First-principles data

formula  space group  case  functional  remark  result
C2H2(ads) → 2 CH(ads) on Mo3Si(110) (Si-terminated) with a preadsorbed Si coverage of 17.7 nm⁻²  -  slab area 1.35 × 10⁻¹⁴ cm² per cell  harmonic transition-state theory on optB88-vdW//rev-vdW-DF2  the same calculation in rev-vdW-DF2 missed its lab check on clean surfaces' barriers; the surface itself rearranges; the search may have missed a lower arrangement of the layer; the barrier may be too low, as DFT didn't follow the whole path  log10 of the forward rate coefficient in s⁻¹ at 200 °C -0.8; log10 of the forward rate coefficient in s⁻¹ at 300 °C 1.6; log10 of the forward rate coefficient in s⁻¹ at 400 °C 3.4; log10 of the reactive sticking probability at 300 °C 0.0
gaseous AlH(OH)2  -  name: hydridodihydroxoaluminium  binary-encounter-Bethe (BEB) theory on G0W0 levels//ωB97X-D3(BJ)  this method missed its lab check  peak electron-impact total ionization cross section (TICS) 7.04 Å²
wurtzite AlN  P6_3mc  V(Al)–Y(Al), charge 0, spin 3/2, about Cs symmetry, nucleus: Al with 4 N at 1.82 to 1.89 Å, 3.19 Å from the atom with the most spin, mean of 2 alike  r²SCAN on HSE06 geometries  -  ²⁷Al quadrupolar coupling constant 4.24 MHz; N↑ − N↓ in the atom's Voronoi cell -0.001 electrons
amorphous GaZnO_x (Ga/Zn = 1/1)  -  O atom (bonded to 2 Ga; 2.82 Å from the defect) at interstitial H (charge -1; as H on metal; nearest metals Zn at 1.6 Å, Zn at 1.8 Å, Ga at 3.1 Å, Ga at 3.1 Å and Zn at 3.3 Å)  r2SCAN  such values missed their lab check; a learned potential made the glass; usually not the lowest form at this charge  C_Q (e²qQ/h) of ¹⁷O -6.42 MHz; η_Q 0.55
4H-CSi  -  S(C)–Mg(Si), 4H polytype, charge +1, spin 1/2, on the quasi-cubic site of C and the quasi-cubic site of Si, about C1 symmetry, nucleus: Mg with 4 C at 2.02 to 2.57 Å and 1 S at 2.36 Å, part of the defect, 2.1 Å from the atom with the most spin  HSE06  rough, as it's sensitive to the k-mesh; the isotropic part lacks core polarization  A_iso(²⁵Mg) 7.09 MHz; anisotropic ²⁵Mg hyperfine coupling constant b (A∥ = a + 2b) -3.88 MHz
HCOOH(ad) → CHOH(ad) + O(ad) on Cp/Rh(111) (Cp precoverage 1.3 × 10¹⁴ cm⁻²)  -  slab area 1.57 × 10⁻¹⁴ cm² per cell  harmonic transition-state theory on RPBE//rev-vdW-DF2  any barrier to entering the layer is left out  log10 of the reactive uptake coefficient at 300 °C, excluding site blocking by the layer -15.1
gaseous CoCp(thf)  -  name: (cyclopentadienyl)(tetrahydrofuran)cobalt  r²SCAN-D4//ωB97X-D3(BJ)  not checked against measurements; the ion is at best metastable; a dipole-bound anion wouldn't show in this basis  adiabatic electron affinity (anion is a weakly bound complex of fragments) -0.14 eV
(111) face of bare silver  -  ordered monolayer of C6H6O (R-OH → RO* + ½ H2, R = phenyl), 3.47 molecules/nm², 1 per cell  rev-vdW-DF2  -  average number of bonds to the surface 2 per molecule; bond length ⟨r(O_mol–Ag_surf)⟩ 2.30 angstrom
amorphous InGaO_x (In/Ga = 2/1)  -  In atom (bonded to 4 O and 1 H; to 6 O without the defect; 2.01 Å from the defect) at an O vacancy with one H 4.4 Å away (charge +1; as H on metal; the missing O was bonded to 1 In and 2 Ga; the metals nearest to the vacant site are Ga at 2.1 Å, Ga at 2.5 Å, In at 2.7 Å, In at 3.1 Å and Ga at 3.2 Å)  LAK on r²SCAN geometries  such values missed their lab check, which had only other elements; a learned potential made the glass; the sign means little, as η is near 1  indium-115 quadrupolar coupling C_Q 265 MHz
Ge(110) with a single hydrogen atom chemisorbed on each first-layer germanium atom  -  etch step (*Ge)(*GeH)2GeH + HBr(g) → (*GeH)2GeHBr + *GeH (HBr breaking the Ge-Ge back bond), simulation box with 1.36 nm² in-plane area  HSE06-D3(BJ)//r²SCAN+rVV10  r2SCAN+rVV10 missed its lab check on barriers  E_a (from the adsorbed state) 2.02 eV; ΔE‡ measured from the separated reactants 1.80 eV; reverse barrier height 2.03 eV; effective barrier (largest energy rise from an earlier to a later state along the pathway) 2.02 eV
perovskite CaTiO3 with 2 K for Ca and 2 Nb for Ti in 8 formula units  -  one quasi-random cell, stress-free, space group Cc  LDA  not checked against measurements  calculated bandgap energy 2.27 eV
SiH3CH3 on Ni-terminated δ-Ni2Si(100) (b < a < c setting) with 7.6 CH3 nm⁻² preadsorbed  -  slab area 1.05 × 10⁻¹⁴ cm² per cell  RPBE//rev-vdW-DF2  the same calculation in rev-vdW-DF2 missed its lab check on clean surfaces; it may split as it lands; it binds differently on the clean surface  change in adsorption energy relative to the clean surface (positive = weaker binding) 1.17 eV